NiAs-type PtSn (space group P6₃/mmc) was studied in LDA, where its density of states within about 0.4 eV of the Fermi energy equals 0.374 states/eV per atom.

Pd5In (space group P-62m) was studied in AM05, where its atomic volume equals 15.3 Å³/atom.

LiCdPTe₄ (space group I4̄) was studied in BEEF-vdW, where its theoretical electronic band gap equals 0.69 eV.

CsCuSe (space group Cmcm) was studied in PBE0+SOC, where its lowest ω_opt(Γ) (< 0 if imaginary) equals 23.04 1/cm.

Within HSE06, Ti₂SiC (space group R3m) is found to have a density of states within about 0.2 eV of the Fermi energy of 0.331 states/eV per atom, an avg. Fermi velocity vF of 6.054 10⁵ m/s, a G_VRH of 133.0 GPa, an E_Hill of 319.5 GPa, an elastic tensor component C11 of 337.0 GPa and an elastic tensor component C12 of 83.76 GPa.

Y₈Si₅C (space group I4̄) was studied in r2SCAN, where its lowest ω_opt(Γ) (< 0 if imaginary) equals 23.91 1/cm.

Mg3ZnAg2 (space group P4/mmm) was studied in HSE06, where its formation energy equals -0.18 eV per atom.

Within HSE06, bcc Na (biaxial ε∥ = -2.25%, (111) plane) (remark: doubtful: the k-mesh, or the interpolation on it, may be too coarse) is found to have an E_strain of 2.372 meV per atom.

Within PET-OMAD-S (machine-learned potential), AgIn₂AsSe₂ (space group I4̄m2) (remark: without LO-TO splitting) is found to have a highest Γ-point phonon frequency of 215 1/cm.

Within r2SCAN, BaMgZrSe4 (space group P4/nbm) is found to have an atomic volume of 32.6 Å³/atom.

Within vdW-DF-cx, Na2AuBr (space group Fm-3m) (remark: without LO-TO splitting) is found to have a highest Γ-point phonon frequency of 187 1/cm.

TiHfMoSi6 (space group P2) was studied in optPBE-vdW, where its theoretical electronic band gap equals 0.00 eV.

Al₆NP₅ (space group Pmm2) was studied in PBEsol, where its formation energy equals -0.61 eV per atom.

In₂Ga₂PAs₃ (space group R3m) was studied in LDA, where its lowest ω_opt(Γ) (< 0 if imaginary) equals 38.24 1/cm.

Within r2SCAN, Ti₃W₅ (space group Cmmm) is found to have a density of 13.94 g cm⁻³, a mean nearest-neighbor separation of 2.732 Å, a cell length a of 6.315 Å, a lattice parameter b of 8.940 Å, a lattice constant c of 4.485 Å and an average distance from the Ti site to its 8 nearest neighbors of 2.742 Å.

Within r2SCAN, VRu₂ (space group Immm) (biaxial ε∥ = -1.6%, (100) plane) is found to have a density of states within about 0.2 eV of the Fermi energy of 1.300 states/eV per atom, an avg. Fermi velocity vF of 3.519 10⁵ m/s, an E_strain of 9.515 meV per atom and a half-trace of the in-plane stress tensor (compression negative) of -7.089 GPa.

Within HSE06, Ti4W3Al (space group Pmmm) is found to have a theoretical electronic band gap of 0.00 eV.

Within HSE06, Sr₄Ga₂Al (space group R3̄m) (remark: without LO-TO splitting) is found to have a highest Γ-point phonon frequency of 179 1/cm.

Hg3CdSSe3 (space group R3m) was studied in r2SCAN+SOC, where its density of states within about 0.2 eV of the Fermi energy equals 0.413 states/eV per atom.

TaNbV₂O₁₀ (space group Amm2) was studied in LDA, where its atomic volume equals 15.1 Å³/atom.

Within PBEsol, Ta₅Ge (space group Cmmm) is found to have a density of states within about 0.2 eV of the Fermi energy of 0.735 states/eV per atom.

Within HSE06, B₆P₂AsSb₃ (space group P3m1) is found to have an atomic volume of 15.0 Å³/atom.

RbMg₄Sb₃ (space group P4/mmm) (2 GPa) was studied in LC-ωPBE+SOC, where its lowest ω_opt(Γ) (< 0 if imaginary) equals 56.03 1/cm.

Hg2SnGeP4 (space group I-4) was studied in r2SCAN+SOC, where its atomic volume equals 23.7 Å³/atom.

Within r2SCAN+SOC, CoAl₂ (space group Cmcm) is found to have an atomic volume of 12.6 Å³/atom.

MgCd5Te6 (space group C222) (+4.5% shear strain between [010] and [001]) was studied in r2SCAN, where its lowest ω_opt(Γ) (< 0 if imaginary) equals 35.52 1/cm.

CdHg₂Zn₃Te₆ (space group Pmm2) was studied in PET-OMat-S+D3(BJ) (machine-learned potential), where its lowest ω_opt(Γ) (< 0 if imaginary) equals 18.69 1/cm, its Tr(κL)/3 at 300 K equals 1.222 W/mK and its directionally averaged lattice thermal conductivity at 300 K without isotope scattering equals 1.236 W/mK.

Within PBEsol, HfPdCuSi2 (space group I-4m2) is found to have a density of states within about 0.2 eV of the Fermi energy of 0.266 states/eV per atom, a G_VRH of 69.65 GPa, an E_Hill of 184.3 GPa, an elastic tensor component C11 of 223.1 GPa, an elastic tensor component C12 of 141.0 GPa and an elastic tensor component C13 of 141.2 GPa.

Within r2SCAN, Ga₅Al₂As₄Sb₃ (space group R3m) is found to have a lowest ω_opt(Γ) (< 0 if imaginary) of 31.89 1/cm.

Within AM05, KNaZn₂P₂ (space group P4mm) is found to have an atomic volume of 20.9 Å³/atom.

In₃Al₅P₆As₂ (space group R3m) (cell parameters taken from In₃Al₅P₆Sb₂) was studied in HSE06, where its theoretical min. direct gap equals 1.414 eV.

Within HSE06, BaFeRhP₂ (space group I4̄m2) is found to have a lowest ω_opt(Γ) (< 0 if imaginary) of 87.00 1/cm.